Calculated properties

formula & system & method & V/N [A^3/atom] \\
\hline
orthorhombic MoSrO$_{3}$ & -1.6% biaxial strain in the (001) plane & PBEsol & 12.1 \\